Computed values

Ba-Pt-Sn compound BaPtSn3 [I4mm]
functional: r²SCAN
shortest Pt–Sn bond length: 2.65 Å
shortest Ba–Sn bond length: 3.61 Å